GGA-PBEsol predicts that the band of the antisymmetric deformation of CH3 bonded to Si (6 modes per cell) at the reacting site before the step O-SiMe3* + SiH2(NEt2)2 → O-SiH2(NEt2)* + SiMe3(NEt2) (earlier: SiMe3(NMe2) binds at O-H and loses NMe2 as HNMe2) on OH-terminated α-cristobalite SiO2(101) with 4.9 single Si-OH groups per nm² (supercell cross-section 1.6 nm²) (remark: such values missed their lab check in r2SCAN+rVV10) has a harmonic wavenumber (intensity-weighted mean) of 1388 cm-1.